compound  symmetry  functional  Pd 4d electron count per atom (filled states)  centre of gravity of the occupied Pd 4d states with respect to the Fermi energy [eV]  Sn 5s electron count per atom (filled states)  centre of gravity of the occupied Sn 5s states with respect to the Fermi energy [eV]  Sn 5p electron count per atom (filled states)  S 3p electron count per atom (filled states)
Sn4PdS3  Pm  r2SCAN+rVV10  9.4  -3.15  1.7  -6.29  1.9  4.6